DFT results

At the r2SCAN+rVV10 level, the reaction O-SiH2(NHtBu)* + H2O + H2O → O-SiH2(OH)* + tBuNH2 + H2O (co-reactant's ligand exchange; following O-H* + SiH2(NHtBu)2 → O-SiH2(NHtBu)* + tBuNH2; the grafted Si is bonded to one O of the surface) on α-cristobalite SiO2(101) with 4.9 single silanols per nm² (1.63 nm² cell) (remark: not checked against measurements) shows a co-adsorption energy of both molecules before reaction, negative if bound of -1.26 eV, a ΔE_rxn from the separated reactants to the separated products of -0.13 eV, a reaction energy for the lowest-energy site found, between separated reactants and separated products of -0.34 eV, an energy of reaction from isolated reactants to adsorbed products, before any product desorbs of -1.38 eV and an energy required to desorb both gaseous products of 1.24 eV.